W2IrCo (I4/mmm) was studied in GGA-PBEsol, where its elastic stiffness c13 equals 227.2 GPa, its elastic stiffness c33 equals 558.0 GPa, its elastic stiffness c44 equals 207.4 GPa, its Poisson's ratio (Voigt–Reuss–Hill average) equals 0.289, its longitudinal acoustic velocity (polycrystalline average) equals 5.446 km s⁻¹ and its vt (polycrystal) equals 2.967 km s⁻¹. Within HSE06+D3(BJ), AsSCl (P3m1) is found to have an elastic stiffness c13 of 11.61 GPa, an elastic stiffness c33 of 36.10 GPa, an elastic stiffness c44 of 11.12 GPa and a Poisson's ratio (Voigt–Reuss–Hill average) of 0.272. KRbMg2As2 (P4mm) was studied in GGA-PBEsol, where its elastic stiffness c13 equals 15.27 GPa, its elastic stiffness c33 equals 35.62 GPa, its elastic stiffness c44 equals 12.62 GPa, its Poisson's ratio (Voigt–Reuss–Hill average) equals 0.227, its longitudinal acoustic velocity (polycrystalline average) equals 3.933 km s⁻¹ and its vt (polycrystal) equals 2.337 km s⁻¹. KScTe2 (R-3m) was studied in GGA-PBEsol, where its elastic stiffness c13 equals 20.30 GPa, its elastic stiffness c33 equals 55.42 GPa, its elastic stiffness c44 equals 21.64 GPa, its Poisson's ratio (Voigt–Reuss–Hill average) equals 0.249, its longitudinal acoustic velocity (polycrystalline average) equals 3.636 km s⁻¹ and its vt (polycrystal) equals 2.101 km s⁻¹. FrCoF6 (R-3) was studied in GGA-PBEsol, where its elastic stiffness c13 equals 4.25 GPa, its elastic stiffness c33 equals 30.47 GPa, its elastic stiffness c44 equals 2.18 GPa, its largest local spin magnetic moment μ_spin equals 1.320 Bohr magnetons, its Poisson's ratio (Voigt–Reuss–Hill average) equals 0.300 and its longitudinal acoustic velocity (polycrystalline average) equals 1.830 km s⁻¹. ZnSiN2 (I-42d) was studied in BEEF-vdW, where its elastic stiffness c13 equals 150.1 GPa, its elastic stiffness c33 equals 280.9 GPa, its elastic stiffness c44 equals 170.3 GPa, its Poisson's ratio (Voigt–Reuss–Hill average) equals 0.244, its longitudinal acoustic velocity (polycrystalline average) equals 8.591 km s⁻¹ and its vt (polycrystal) equals 5.002 km s⁻¹. Within HSE06 hybrid DFT, TaNiCu2 (P4mm) is found to have an elastic stiffness c13 of 150.5 GPa, an elastic stiffness c33 of 178.5 GPa, an elastic stiffness c44 of 101.7 GPa, a Poisson's ratio (Voigt–Reuss–Hill average) of 0.382, a longitudinal acoustic velocity (polycrystalline average) of 4.348 km s⁻¹ and a vt (polycrystal) of 1.898 km s⁻¹. Within GGA-PBEsol, GaSbAs2 (R-3m) is found to have an elastic stiffness c13 of 57.09 GPa, an elastic stiffness c33 of 120.8 GPa, an elastic stiffness c44 of 53.34 GPa, an isotropically averaged Drude plasma energy of 8.351 eV, a free-carrier plasma energy in the ab plane of 8.200 eV and a Drude plasma energy ħω_p along the c axis of 8.645 eV. Within HSEsol, Nb4Ir4Ga2BiSb (I-4) is found to have an elastic stiffness c13 of 155.7 GPa, an elastic stiffness c33 of 296.0 GPa, an elastic stiffness c44 of 91.41 GPa, a Poisson's ratio (Voigt–Reuss–Hill average) of 0.321, a longitudinal acoustic velocity (polycrystalline average) of 5.127 km s⁻¹ and a vt (polycrystal) of 2.634 km s⁻¹. Ni2CuSi (I4/mmm) was studied in GGA-PBEsol, where its elastic stiffness c13 equals 202.4 GPa, its elastic stiffness c33 equals 258.2 GPa, its elastic stiffness c44 equals 115.1 GPa, its Poisson's ratio (Voigt–Reuss–Hill average) equals 0.358, its longitudinal acoustic velocity (polycrystalline average) equals 6.182 km s⁻¹ and its vt (polycrystal) equals 2.907 km s⁻¹. Within GGA-PBEsol, RaCd2P2 (P-3m1) is found to have an elastic stiffness c13 of 32.91 GPa, an elastic stiffness c33 of 104.2 GPa, an elastic stiffness c44 of 29.93 GPa, a Poisson's ratio (Voigt–Reuss–Hill average) of 0.255, a longitudinal acoustic velocity (polycrystalline average) of 3.898 km s⁻¹ and a vt (polycrystal) of 2.237 km s⁻¹. Within GGA-PBEsol, Zn8Se5Te3 (P3m1) is found to have an elastic stiffness c13 of 33.39 GPa, an elastic stiffness c33 of 113.2 GPa, an elastic stiffness c44 of 21.36 GPa, a Poisson's ratio (Voigt–Reuss–Hill average) of 0.305, a longitudinal acoustic velocity (polycrystalline average) of 4.086 km s⁻¹ and a vt (polycrystal) of 2.163 km s⁻¹. NaGaIn2I6 (R-3) was studied in GGA-PBEsol, where its elastic stiffness c13 equals 9.36 GPa, its elastic stiffness c33 equals 14.46 GPa, its elastic stiffness c44 equals 3.65 GPa, its Poisson's ratio (Voigt–Reuss–Hill average) equals 0.376, its longitudinal acoustic velocity (polycrystalline average) equals 1.911 km s⁻¹ and its vt (polycrystal) equals 0.853 km s⁻¹. W2RuN (P-6m2) was studied in HSE06 hybrid DFT, where its elastic stiffness c13 equals 229.6 GPa, its elastic stiffness c33 equals 742.3 GPa, its elastic stiffness c44 equals 189.5 GPa, its Poisson's ratio (Voigt–Reuss–Hill average) equals 0.313, its longitudinal acoustic velocity (polycrystalline average) equals 6.010 km s⁻¹ and its vt (polycrystal) equals 3.136 km s⁻¹. Within GGA-PBEsol, CaPdCu2 (R3m) is found to have an elastic stiffness c13 of 25.61 GPa, an elastic stiffness c33 of 86.49 GPa, an elastic stiffness c44 of 15.63 GPa, a Poisson's ratio (Voigt–Reuss–Hill average) of 0.295, a longitudinal acoustic velocity (polycrystalline average) of 4.002 km s⁻¹ and a vt (polycrystal) of 2.156 km s⁻¹. Within BLYP, SrCoO6I (P312) is found to have an elastic stiffness c13 of 44.06 GPa, an elastic stiffness c33 of 105.4 GPa, an elastic stiffness c44 of 36.70 GPa, a Poisson's ratio (Voigt–Reuss–Hill average) of 0.279, a longitudinal acoustic velocity (polycrystalline average) of 5.543 km s⁻¹ and a vt (polycrystal) of 3.071 km s⁻¹. Ga4PAs2Sb (I-4) was studied in r2SCAN meta-GGA, where its elastic stiffness c13 equals 48.93 GPa, its elastic stiffness c33 equals 114.2 GPa, its elastic stiffness c44 equals 55.98 GPa, its Poisson's ratio (Voigt–Reuss–Hill average) equals 0.235, its HV (empirical estimate) equals 6.841 GPa and its longitudinal acoustic velocity (polycrystalline average) equals 5.044 km s⁻¹. Within HSE06 hybrid DFT, WCuAl2 (I4/mmm) is found to have an elastic stiffness c13 of 128.3 GPa, an elastic stiffness c33 of 207.8 GPa, an elastic stiffness c44 of 70.20 GPa, a Poisson's ratio (Voigt–Reuss–Hill average) of 0.326, a longitudinal acoustic velocity (polycrystalline average) of 5.359 km s⁻¹ and a vt (polycrystal) of 2.724 km s⁻¹. InGaAlAs3 (P3m1) was studied in PBEsol+D3(BJ), where its elastic stiffness c13 equals 39.98 GPa, its elastic stiffness c33 equals 137.1 GPa, its elastic stiffness c44 equals 30.96 GPa, its Poisson's ratio (Voigt–Reuss–Hill average) equals 0.285, its HV (empirical estimate) equals 5.345 GPa and its longitudinal acoustic velocity (polycrystalline average) equals 4.833 km s⁻¹. Within GGA-PBEsol, ScRh2Ni (P4/mmm) is found to have an elastic stiffness c13 of 164.5 GPa, an elastic stiffness c33 of 253.6 GPa, an elastic stiffness c44 of 117.0 GPa, an isotropically averaged Drude plasma energy of 5.461 eV, a free-carrier plasma energy in the ab plane of 5.567 eV and a Drude plasma energy ħω_p along the c axis of 5.243 eV. Within GGA-PBEsol, Na2ScGaS4 (I-4) is found to have an elastic stiffness c13 of 29.55 GPa, an elastic stiffness c33 of 22.93 GPa, an elastic stiffness c44 of 12.62 GPa, a Poisson's ratio (Voigt–Reuss–Hill average) of 0.404 and a longitudinal acoustic velocity (polycrystalline average) of 3.786 km s⁻¹. Sr2EuAl (P4mm) was studied in HSE06 hybrid DFT, where its elastic stiffness c13 equals 12.03 GPa, its elastic stiffness c33 equals 24.22 GPa, its elastic stiffness c44 equals 14.92 GPa, its largest local spin magnetic moment μ_spin equals 7.053 Bohr magnetons, its Poisson's ratio (Voigt–Reuss–Hill average) equals 0.202 and its longitudinal acoustic velocity (polycrystalline average) equals 3.153 km s⁻¹. Ti2Si3C5 (R3m) was studied in GGA-PBEsol, where its elastic stiffness c13 equals 102.5 GPa, its elastic stiffness c33 equals 400.6 GPa, its elastic stiffness c44 equals 44.20 GPa, its Poisson's ratio (Voigt–Reuss–Hill average) equals 0.309, its longitudinal acoustic velocity (polycrystalline average) equals 9.418 km s⁻¹ and its vt (polycrystal) equals 4.952 km s⁻¹. SrMgBiH (P4/nmm) was studied in HSE06 hybrid DFT, where its elastic stiffness c13 equals 21.85 GPa, its elastic stiffness c33 equals 42.36 GPa, its elastic stiffness c44 equals 27.83 GPa, its Poisson's ratio (Voigt–Reuss–Hill average) equals 0.216, its longitudinal acoustic velocity (polycrystalline average) equals 3.480 km s⁻¹ and its vt (polycrystal) equals 2.094 km s⁻¹.